Eu2CoRu3Si4 (C222, #21) by PBEsol → ΔE_mix vs. I4/mmm EuRu2Si2 and I4/mmm EuCo2Si2 4.432 meV per atom, Poisson's ratio (Voigt–Reuss–Hill average) 0.249, isotropic aggregate VP 5.402 km s⁻¹, S-wave velocity of the polycrystalline material 3.122 km s⁻¹, Debye temperature from elastic wave velocities 406.4 K